Computed values

crystal  system  method  q$_{Bader}$(In) [e]  total Bader charge of the ligands [e]  distance the In atom is displaced outwards [Å]  shortest In–surface bond length [Å]  remaining surface coordination of the In atom, ligands excluded
fluorine-terminated bixbyite-type In$_2$O$_3$(111) with a F surface density of 3.4 nm⁻²  top In atom (originally bonded to 3 O and 3 F) carrying 1 en (en = ethylenediamine), A = 1.78 nm² per surface cell  r²SCAN+rVV10  1.97  0.32  0.20  2.12  6